We ran DFT (PBEsol) on the (100) orthorhombic intermetallic Ta2Al3 surface (space group Fdd2, no. 43) (9.1 Å thick layer) and found that its surface energy is 1.81 J/m². We ran PET-OMat-S (machine-learned potential) on Pb4SnSeTe4 (space group R-3m) and found that its shear modulus (Hill average) is 19.14 GPa, its Young's modulus (Hill average) is 49.27 GPa, its elastic constant C11 is 63.03 GPa, its elastic constant C12 is 21.05 GPa, its elastic constant C13 is 31.54 GPa and its elastic constant C33 is 52.20 GPa.